Computed values

## Ho5ErN6 (space group C2/m)
hybrid DFT (HSE06) results
remark: 4f levels left out
calculated minimum direct band gap: 1.38 eV

## Cs$_{2}$NaCrCl$_{6}$ (space group Fm-3m)
r2SCAN+U+rVV10 shifted to the HSE06 gap results
long-wavelength index of refraction: 1.77
ε$_{inf}$: 3.13
589 nm refractive index: 1.81
Abbe number: 29
E$_{onset}$ (direct absorption, α = 1/μm): 4.14 eV
calculated absorption onset energy minus bandgap: 0.31 eV

## SrCaMg$_{2}$Cl$_{8}$ (space group P2/m)
r2SCAN+rVV10 results
volume: 25.2 Å³/atom

## Bi$_{2}$Sn$_{2}$S$_{5}$ (space group P-3m1)
r2SCAN shifted to the HSE06 gap + SOC results
RI at 589 nm (polarization ⊥ c): 3.98
index of refraction for c-polarized light (589 nm): 4.12